Computed values

- cubic SrTiO3 (Pm-3m) with F/(F+O) = 2.08% (1.0×10²¹ cm⁻³), periodically repeated neutral dopants, lattice constants fixed at the undoped r2SCAN values, no SOC: DFT (r2SCAN) (remark: not checked against measurements; forms that distort the whole host were lower) ΔE_VBM (doped minus undoped, host cores aligned) -0.059 eV, spectral weight PKm(k) of the valence band edge state 98 %, fluorine character of the valence band edge 0.1 %, ΔEC on doping (host-core aligned) 0.078 eV, retained spectral weight at the conduction band minimum (CBM) 99 %, percentage contribution of fluorine to the conduction band minimum (CBM) 0.0 %
- rhenium-doped 2H-MoTe2 (P63/mmc) at a doping concentration of 1.6×10²¹ cm⁻³ (12.5% of Mo sites), no SOC, bulk layered, periodic neutral dopants at the undoped r2SCAN+rVV10 lattice constants, mm2 site: HSE06 on r2SCAN+rVV10 geometries (remark: not checked against measurements; another form is close in energy, and other methods may prefer it) ΔE_VBM (doped minus undoped, host cores aligned) -0.078 eV, spectral weight PKm(k) of the valence band edge state 94 %, rhenium character of the valence band edge 6.8 %, minority-spin VBM minus majority-spin VBM 0.100 eV